Calculated properties

compound, case, theory, remark, (+1/-1) charge transition level above the VBM of amorphous Si3N4 [eV]
V_N–S complex near the interface of SiO2 with Si3N4, 1.1 Å into the amorphous SiO2 from interface 1, HISS, one site in one model; the same calculation in HSE06 missed its lab check, 3.26